First-principles data

Zn27.3Si10.7W3.3O58.7 glass was studied in r2SCAN+rVV10 (remark: a learned potential made the glass; this method failed its lab check; its conductivities tend to be low), where its vibrational thermal conductivity at 600 K in the Allen–Feldman model equals 0.683 W/m-K.
Within r2SCAN+rVV10, amorphous Ge73Ga18Ta9 oxide (remark: a learned potential made the glass; this method failed its lab check; its conductivities tend to be low) is found to have a vibrational thermal conductivity at 600 K in the Allen–Feldman model of 0.632 W/m-K.
amorphous Ge35Sn15Te35Se15 was studied in r2SCAN+rVV10 (remark: a learned potential made the glass; this method failed its lab check; its conductivities tend to be low), where its vibrational thermal conductivity at 100 K in the Allen–Feldman model equals 0.167 W/m-K, its vibrational thermal conductivity at 150 K in the Allen–Feldman model equals 0.175 W/m-K, its vibrational thermal conductivity at 200 K in the Allen–Feldman model equals 0.178 W/m-K, its vibrational thermal conductivity at 250 K in the Allen–Feldman model equals 0.179 W/m-K, its vibrational thermal conductivity at 400 K in the Allen–Feldman model equals 0.181 W/m-K and its vibrational thermal conductivity at 500 K in the Allen–Feldman model equals 0.181 W/m-K.
amorphous Si67La19Al14 oxide was studied in r2SCAN+rVV10 (remark: a learned potential made the glass; this method failed its lab check; its conductivities tend to be low), where its vibrational thermal conductivity at 100 K in the Allen–Feldman model equals 0.372 W/m-K, its vibrational thermal conductivity at 150 K in the Allen–Feldman model equals 0.511 W/m-K, its vibrational thermal conductivity at 200 K in the Allen–Feldman model equals 0.610 W/m-K, its vibrational thermal conductivity at 250 K in the Allen–Feldman model equals 0.683 W/m-K, its vibrational thermal conductivity at 400 K in the Allen–Feldman model equals 0.812 W/m-K and its vibrational thermal conductivity at 500 K in the Allen–Feldman model equals 0.859 W/m-K.